| formula | space group | theory | mean electron mass [electron masses] |
|---|---|---|---|
| Ca2SnVO6 | No. 14 | r²SCAN+U | 6.30 |
| RaIn2Te4 | I422 | r²SCAN+rVV10 | 0.27 |
| Rb2KReO4 | I-4 | r²SCAN | 2.90 |
| BaAlBrCl4 | No. 12 | r²SCAN+rVV10 | 0.54 |
| Zn2SnGeN4 | No. 31 | r²SCAN | 0.14 |
| Rb2Zn3S4 | Ibam | r²SCAN | 0.28 |
| K2SeF6 | No. 164 | r²SCAN | 1.80 |
| K5I4Cl | No. 71 | r²SCAN+rVV10 | 0.37 |
| Sn2GeF8 | No. 12 | r²SCAN+rVV10 | 0.83 |
| NaBa3NbS6 | No. 167 | r²SCAN+rVV10 | 1.10 |
| C10H10O12Zn2 | No. 14 | r²SCAN+rVV10 | 2.60 |
| RbLiPa2S5 | No. 140 | r²SCAN | 8.00 |
| KNa3Al4Se6 | No. 12 | r²SCAN+rVV10 | 0.54 |
| LaMgCuP2 | No. 156 | r²SCAN | 0.60 |
| C15H14N2OS2 | No. 2 | r²SCAN+rVV10 | 9.10 |
| Ho2CrO6 | No. 15 | r²SCAN | 5.50 |
| potassium hexabromopalladate(IV) | No. 225 | r²SCAN+rVV10 | 0.42 |
| Ga2SiTe | No. 122 | r²SCAN+rVV10 | 0.37 |
| vacancy-ordered double perovskite Cs2PtBr6 | Fm-3m | r²SCAN+rVV10 | 0.57 |
| C4H6NiO6 | No. 14 | r²SCAN+U+rVV10 | 18.00 |
| BaRhF5 | P212121 | r²SCAN | 5.50 |
| KIrCl4 | No. 15 | r²SCAN+rVV10 | 4.20 |
| La3Ag3Sb4 | No. 220 | r²SCAN+rVV10 | 0.33 |
| C16H17ClO2Sn | Cc | r²SCAN+rVV10 | 7.30 |
| Li2CdI4 | No. 82 | r²SCAN+rVV10 | 0.44 |
| RbNdSe4 | No. 125 | r²SCAN+rVV10 | 0.50 |
| Cu2MgO4 | No. 63 | r²SCAN | 1.30 |
| potassium hexafluoronickelate(III) | No. 87 | r²SCAN+U | 17.00 |
| Tl3NdY2Se6 | No. 12 | r²SCAN+rVV10 | 0.79 |
| Al2TeS4 | No. 87 | r²SCAN | 0.99 |
| C6H7CdI2NO | No. 2 | r²SCAN+rVV10 | 3.90 |
| C9H15BN8 | P-1 | r²SCAN+rVV10 | 7.20 |